Calculations on TaMo3C4 [Pm-3m, #221] with MS-B86bl (remark: doubtful: the cell and its end members may not have kept one structure) yield a mixing energy relative to TaC and MoC in the Fm-3m structure of 2.873 meV per atom.

Calculations on WPd3 (100) [I4/mmm, #139] (5.8 Å thick) with TM (remark: doubtful: it includes the strain energy of another functional's geometry) yield a surface energy γ of 2.75 J/m^2.

With r²SCAN, we obtain for CaPdCuGa2 [I-4m2, #119] a formation energy per atom of -0.53 eV atom⁻¹.

With HSE12s, we obtain for AgCd2AlO4 (100) [I-42m, #121] (7.6 Å thick) a theoretical energy gap of 1.80 eV.

Calculations on tin-site bismuth in SrSnO3 [Cmcm, #63] (1 out of 6) with r2SCAN+rVV10 (remark: doubtful: the moment doesn't fit the electron count, so bands are partly filled on this k-mesh) yield a net spin magnetic moment per cell of 0.778 μ_B and a largest atomic spin magnetic moment of 0.102 μ_B.

With r²SCAN, we obtain for a neutral native lithium interstitial in Li3As [P6_3/mmc, #194] (supercell of 24 atoms) (remark: doubtful: the moment doesn't fit the electron count, so bands are partly filled on this k-mesh) a net spin magnetic moment per cell of 0.852 μ_B and a largest atomic spin magnetic moment of 0.011 μ_B.

Calculations on In5AlAs6 (10-10) [P31m, #157] (12.7 Å thick) with N12-SX yield a theoretical minimum direct energy gap of 1.581 eV.

Calculations on CoPt2Ni2Si4 (11-20) [P3m1, #156] (3.9 Å thick) with r²SCAN yield a work function Φ of 4.78 eV.